Calculated properties

According to r2SCAN, NiAl (CsCl prototype), Σ3 (111)[1-10] symmetric tilt grain boundary, Co on Ni site (most stable site, solute coverage of 1 atom per 0.57 nm²) has a shortest Co-Al distance from the solute of 2.48 Å, a shortest Co-Ni distance from the solute of 2.75 Å, a Bader charge of the cobalt solute of -1.67 e, a local magnetic moment of the Co solute from Hirshfeld analysis of 0.99 μB and a V_Vor(Co solute) of 11.8 Å³.
At the r2SCAN level, cobalt substituted for aluminum at the (112)[1-10] symmetrical tilt grain boundary in theta-CuAl2 (most stable site, solute coverage of 1 atom per 0.83 nm²) (remark: a lower, rearranged form isn't counted) shows a shortest Co-Al distance from the solute of 2.42 Å, a shortest Co-Cu distance from the solute of 2.54 Å, a local magnetic moment of the Co solute from Hirshfeld analysis of 0.00 μB and a V_Vor(Co solute) of 12.3 Å³.